{"compound": "θ-tantalum(III) nitride", "system": "vanadium substitutional on tantalum", "method": "RPBE", "remark": "not checked against measurements", "defect relaxation volume [Å³]": -3.8, "biaxial strain coefficient of the formation energy, (001) plane, tensile strain positive [meV/%]": 101, "formation energy change per unit tensile strain under [100] uniaxial stress [meV/%]": 36}
{"compound": "H-terminated Si(001)-(2×1) with nonrebonded SB steps", "system": "reaction SiHCl3(g) + H* → SiHCl2* + HCl(g) (exchange with a surface group; the two bonds swap partners) at a surface Si atom at a step's edge, surface supercell of 4.73 nm²", "method": "r2SCAN+rVV10", "remark": "not checked against measurements", "adsorption energy prior to reaction, negative for binding [eV]": -0.31, "E(separated products) − E(separated reactants) [eV]": 0.87, "E_rxn with the gaseous product still adsorbed, relative to the separated reactants [eV]": 0.66, "ΔE_des of the gaseous product [eV]": 0.21}
{"compound": "the gas-phase ion-pair formation e⁻ + HfCl4(PH3) → HfCl4⁻ + PH3⁺ + e⁻", "method": "ωB97M-V//ωB97X-D3(BJ)", "remark": "not checked against measurements", "thermochemical onset at 0 K [eV]": 9.04}
{"compound": "Ag2BiO3", "space_group": "Pnna", "system": "r2SCAN structure, axes a < b < c", "method": "r2SCAN + Boltzmann transport with a constant relaxation time", "remark": "this method missed its lab check on Hall coefficients for a constant mean free path; its Fermi surface is small, so slight doping could change this greatly; so anisotropic that a polycrystal's value can lie far from the mean", "initial slope dρ_H/dB of the ordinary Hall resistivity for B ∥ a at 295 K (negative if electron-like) [×10⁻¹⁰ m³/C]": -394, "ordinary R_H (B ∥ b, B → 0, 295 K) [×10⁻¹⁰ m³/C]": -243, "weak-field ordinary Hall constant at 295 K for a c-axis field (positive if hole-like) [×10⁻¹⁰ m³/C]": 157, "direction-averaged ordinary low-field Hall coefficient R_H at 295 K (negative for electrons) [×10⁻¹⁰ m³/C]": -160}
{"compound": "bulk LaF3", "space_group": "P-3c1", "system": "etch reaction LaF3(s) + 3 HCl(g) → LaCl3(g) + 3 HF(g)", "method": "r2SCAN+rVV10", "ΔE_rxn per atom removed (overall reaction) [eV]": 4.72}
{"compound": "W(NtBu)2(NMe2)2 adsorbed on bare α-quartz SiO2(0001), closed by siloxane bridges", "system": "intact molecule, surface coverage 0.70 nm^-2", "method": "r2SCAN+rVV10", "E_def,surf [eV]": 0.00, "distortion energy of the adsorbate, E_dist,ads [eV]": 0.02, "interaction energy between the distorted adsorbate and distorted surface [eV]": -0.72, "nonlocal dispersion component of E_ads [eV]": -0.60}
{"compound": "amorphous AlF3", "system": "ligand transfer F* + Al(CH3)3 → CH3* + AlF(CH3)2, which hands CH3 to a top Al atom (originally bonded to 5 F), 1.39 nm² cell", "method": "HSE06-D3(BJ)//r2SCAN+rVV10", "remark": "not checked against measurements; one site of one small amorphous model", "pre-reaction adsorption energy, negative for a bound state [eV]": -1.05, "energy of reaction between the separated reactants and the separated products [eV]": -0.24, "energy change from the separated reactants to the products as adsorbed, desorption not included [eV]": -1.48, "energy change on desorption of the gaseous product [eV]": 1.24}
{"compound": "gas-phase dissociation Zr(tBu)Cl3 → Zr(tBu)Cl2 + Cl", "method": "r2SCAN-D4//ωB97X-D3(BJ)", "remark": "not checked against measurements", "bond dissociation energy at 0 K [eV]": 5.06}